{"formula": "Mg5Ga3", "sg": "Cmmm", "xc": "r2SCAN", "product of resistivity and electron mean free path along the least favourable axis [×10⁻¹⁶ Ω m²]": 12.1}